First-principles data

Measurements on undoped ZnLaPO (phase not stated) find an optical gap of 1.7 eV (direct allowed; weak absorption tail below 3 eV, assigned with bulk data and calculations, optical absorption). With DFT (r2SCAN), we obtain for Mg at the Zn position (Mg(Zn)) in rhombohedral ZnLaPO [No. 166] (1 out of 8) a computed largest spacing between adjacent energy levels near the Fermi level of 1.592 eV and a computed E_gap (HOMO-LUMO) of 1.592 eV.
Calculations on monoclinic Fe8Bi4SO17 [No. 6] with PBE0 (remark: not the ground state) yield a computed largest spacing between adjacent energy levels near the Fermi level of 2.946 eV, a computed E_gap (HOMO-LUMO) of 2.946 eV and a highest spin magnetic moment among all atomic sites of 4.241 μB.
With PBEsol0, we obtain for Zn at the Mg position (Zn(Mg)) in monoclinic Ga4MgO7 [No. 15] (1 out of 4) a computed largest spacing between adjacent energy levels near the Fermi level of 5.052 eV and a computed E_gap (HOMO-LUMO) of 5.052 eV.
Experimentally, SrAl4O7 (C2/c) has an optical gap of 5.11 eV (powder, doped with 15% Dy3+, combustion synthesis, UV absorption). Calculations on Sb substituting for Al (site 2 of 2) in SrAl4O7 [C2/c] (1 in 16) with r²SCAN+D3(BJ) yield a computed largest spacing between adjacent energy levels near the Fermi level of 3.695 eV and a computed E_gap (HOMO-LUMO) of 3.695 eV.